Computed values

intermetallic Mn$_{2}$CoAl (F$\bar{4}$3m, cubic) by r2SCAN => interband ε2 (3 eV) 23, interband ε2 (5 eV) 7.2
VRhIrPt (Pmmm) by r2SCAN => interband ε2 (3 eV) 27, interband ε2 (5 eV) 6.4
PrCr$_{2}$Si$_{2}$C (P4/mmm, tetragonal) by r2SCAN => interband ε2 (0.5 eV) 54, interband ε2 (0.75 eV) 44, interband ε2 (1 eV) 32, interband ε2 (1.25 eV) 25, interband ε2 (1.5 eV) 20, interband ε2 (2 eV) 16
Cu$_{3}$Ru$_{4}$O$_{12}$ (copper ruthenium oxide) (Im$\bar{3}$, cubic) by r²SCAN+U => interband ε2 (3 eV) 7.3, interband ε2 (5 eV) 7.1
PdCu5Au6 (Immm) by r2SCAN => interband ε2 (0.5 eV) 61, interband ε2 (0.75 eV) 18, interband ε2 (1 eV) 8.3, interband ε2 (1.25 eV) 5.9, interband ε2 (1.5 eV) 7.5, interband ε2 (2 eV) 10
Mg7Ag2 (P-3m1) by r2SCAN => interband ε2 (0.5 eV) 65, interband ε2 (0.75 eV) 41, interband ε2 (1 eV) 64, interband ε2 (1.25 eV) 69, interband ε2 (1.5 eV) 43, interband ε2 (2 eV) 16
C1b MnAuSn by r2SCAN => interband ε2 (3 eV) 13, interband ε2 (5 eV) 7.7
Y$_{6}$PdSe$_{5}$ (yttrium palladium selenide) (C2/m, monoclinic) by r2SCAN => interband ε2 (3 eV) 4.0, interband ε2 (5 eV) 7.1